How well do first-principles methods describe Cs3SnPSe7 (P-1)?

Band gap
- calculated, r2SCAN+rVV10: 1.86 eV
- calculated, HSE06 hybrid DFT: 2.43 eV
- experiment: 2.09 eV (triclinic)

Density
- calculated, r2SCAN+rVV10: 4.36 g/cm³
- experiment: 4.297 g/cm³ (triclinic, calculated from X-ray cell)